First-principles data

At the r2SCAN on r2SCAN+rVV10 geometries level, an N atom (bonded to 2 C and Zr; one of 2 alike) of intact adsorbed Zr(NMe2)4 on adsorbate-free Ir(111) (surface concentration Γ = 0.98 nm⁻²) shows a Bader charge of N (ground state) of -1.28 e, a Bader charge of N (with the core hole, counting its charge) of -1.19 e and an adsorbate's gain of Bader electrons with the core hole (which overstates the charge transfer) of 0.61.
At the r2SCAN level, a complex of a carbon-on-nitrogen substitution and a nitrogen-site vacancy in beta-trisilicon tetranitride (P63/m, no. 176) (charge +2, on the N site with 3 Si at 1.73 Å and the N site with 3 Si at 1.73 to 1.74 Å, atom: N with 3 Si at 1.66 to 1.77 Å, 2.8 Å from the defect) shows a Bader charge of N (ground state) of -2.29 e and a change in the Bader charge of N (from the perfect crystal) of 0.02 e.
According to r2SCAN on r2SCAN+rVV10 geometries, a surface N atom (bonded to H and 3 Ga; level with the adsorbate-free surface's top heavy atom) beside reacted acetylacetone (enol) (split into C5H7O2 (on Ga) and H (on N)) on clean GaN(10-10) (surface concentration Γ = 1.01 nm⁻²) (remark: other products may be lower) has a Bader charge of N (ground state) of -1.50 e and a Bader charge of N (with the core hole, counting its charge) of -1.32 e.
At the r2SCAN on r2SCAN+rVV10 geometries level, an N atom (in C9H17HfN2; bonded to 2 C and Hf) of reacted HfCp(NMe2)3 (split into C9H17HfN2 (on Mo and O) and C2H6N (on Mo)) on O(2×1)/Mo(110) with threefold-hollow adsorption at θ_O = 0.5 (surface concentration Γ = 0.89 nm⁻²) (remark: other products may be lower; the hole is probably overscreened in this small cell) shows a Bader charge of N (with the core hole, counting its charge) of -1.18 e and an adsorbate's gain of Bader electrons with the core hole (which overstates the charge transfer) of 0.53.
At the r2SCAN on r2SCAN+rVV10 geometries level, an N atom (in C6H18N3Sn; bonded to 2 C and Sn) of reacted Sn(NMe2)4 (split into C6H18N3Sn (on Si) and C2H6N (on Si)) on pristine p(2×2)-reconstructed Si(100) with buckled dimers (surface concentration Γ = 0.85 nm⁻²) (remark: other products may be lower) shows a Bader charge of N (ground state) of -1.29 e, a Bader charge of N (with the core hole, counting its charge) of -1.21 e and an adsorbate's gain of Bader electrons with the core hole (which overstates the charge transfer) of 0.23.
According to r2SCAN, a silicon-on-aluminum substitution in wurtzite aluminium nitride (P63mc, no. 186) (q = -1) has a Bader charge of N (mean over 3 atoms 1.8 Å from the defect's centre) of -2.38 e, a Bader charge of Al (mean over 2 atoms 2.5 Å from the defect's centre) of 2.38 e, a Bader charge of N (one atom 2.5 Å from the defect's centre) of -2.30 e, a Bader charge of Al (mean over 2 atoms 2.8 Å from the defect's centre) of 2.40 e, a Bader charge of Al (mean over 2 atoms 3.1 Å from the defect's centre) of 2.40 e and a Bader charge of Al (mean over 2 atoms 3.2 Å from the defect's centre) of 2.40 e.
At the r2SCAN on r2SCAN+rVV10 geometries level, an N atom (in C6H19GaN3; bonded to 2 C and Ga) of reacted Ga(NMe2)3 (turned into C6H19GaN3 (with H from the slab, on O)) on α-cristobalite SiO2 (101) with silanol number αOH = 4.9 nm⁻² (single silanols) (surface concentration Γ = 0.61 nm⁻²) (remark: other products may be lower) shows a Bader charge of N (ground state) of -1.31 e, a Bader charge of N (with the core hole, counting its charge) of -1.19 e and an adsorbate's gain of Bader electrons with the core hole (which overstates the charge transfer) of 0.10.
According to r2SCAN, an N atom (bonded to 6 Ta at 2.17 to 2.27 Å; 4.4 Å into the electrode from the electrode's outer plane) in a stack of TaN(001)/a-Al2O3/TaN(001) stack with 4.8 extra O atoms per nm² (remark: one small model of the interface; the stack has a lower, rebuilt form) has a Bader charge of N (ground state) of -1.82 e.
According to r2SCAN, B on Si's site next to O on N's site in Si2N2O (Cmc21) (charge 0) has a Bader charge of N (mean over 2 atoms 2.9 Å from the defect's centre) of -2.30 e, a Bader charge of Si (one atom 2.9 Å from the defect's centre) of 3.12 e, a Bader charge of Si (one atom 3.4 Å from the defect's centre) of 3.12 e, a Bader charge of O (one atom 3.4 Å from the defect's centre) of -1.64 e, a Bader charge of Si (mean over 2 atoms 3.5 Å from the defect's centre) of 3.12 e and a Bader charge of N (mean over 2 atoms 3.6 Å from the defect's centre) of -2.31 e.
At the r2SCAN on r2SCAN+rVV10 geometries level, an N atom (in C2H6N; bonded to 2 C, and to Al of the surface) of the adsorbed product of the step SiMe3(NMe2) → SiMe3* + NMe2* on adsorbate-free Al(111) (surface concentration Γ = 0.91 nm⁻²) (remark: the product may have lower forms) shows a Bader charge of N (ground state) of -1.47 e, a Bader charge of N (with the core hole, counting its charge) of -1.31 e and an adsorbate's gain of Bader electrons with the core hole (which overstates the charge transfer) of 0.44.
According to r2SCAN, an extra N atom in amorphous Ti42Si8N50 (in one cell, at the most stable site, with nearby atoms Si 1.84, Ti 2.00, Ti 2.03, Ti 2.12, Ti 2.20 Å away) (remark: a learned potential made the glass) has a Bader charge of N of -1.87 e, a rough partial volume of N of 4.2 Å³ and a largest displacement of a host atom (one of N) of 0.50 Å.
According to r2SCAN, a complex of an aluminum-on-hafnium substitution and a nitrogen-on-oxygen substitution in monoclinic hafnium dioxide (charge +2, on the O site with 3 Hf at 2.04 to 2.14 Å, atom: N with 2 O at 1.43 to 1.47 Å, 1 Al at 1.89 Å and 1 Hf at 2.43 Å, part of the defect) has a Bader charge of N (ground state) of -0.33 e.
At the r2SCAN level, a magnesium-on-boron substitution in h-boron nitride (P63/mmc, no. 194) (at the experimental lattice parameters, charge state -1) shows a Bader charge of N (mean over 3 atoms 1.7 Å from the defect's centre) of -2.20 e, a Bader charge of B (one atom 2.5 Å from the defect's centre) of 2.21 e, a Bader charge of B (mean over 5 atoms 2.6 Å from the defect's centre) of 2.21 e, a Bader charge of N (one atom 2.8 Å from the defect's centre) of -2.27 e, a Bader charge of N (mean over 2 atoms 2.9 Å from the defect's centre) of -2.22 e and a Bader charge of B (mean over 3 atoms 3.2 Å from the defect's centre) of 2.21 e.
At the r2SCAN on r2SCAN+rVV10 geometries level, a surface N atom (bonded to 5 Ti, and to N of the adsorbate; level with the adsorbate-free surface's top heavy atom) beside reacted NF3 (split into N (on N and Ti) and 3 × F (on Ti)) on bare TiN(100) (coverage 0.86 per nm²) (remark: other products may be lower) shows a Bader charge of N (ground state) of -1.20 e and a Bader charge of N (with the core hole, counting its charge) of -1.10 e.
According to r2SCAN (VASP), N on As's site at the antiphase boundary on (110) in GaAs (F-43m) (after sliding sideways from the ideal structure, charge 0) has a Bader charge of N (on the site nearest the fault plane) of -1.3 e, a shortest N-As distance (on the site nearest the fault plane) of 2.028 Å, a displacement of N off its site (on the site nearest the fault plane) of 0.05 Å, a Bader charge of N (far from the fault) of -1.3 e, a shortest N-Ga distance (far from the fault) of 2.071 Å and a displacement of N off its site (far from the fault) of 0.01 Å.
According to r2SCAN on r2SCAN+rVV10 geometries, an N atom (bonded to 2 H and C, and to Ru of the surface; donating 2 H bonds to O) of intact adsorbed tBuNH2 on Ru(0001), with a quarter layer of O in hcp hollows (2×2) (coverage 0.99 per nm²) has a Bader charge of N (ground state) of -1.17 e, a Bader charge of N (with the core hole, counting its charge) of -1.26 e and an adsorbate's gain of Bader electrons with the core hole (which overstates the charge transfer) of 0.37.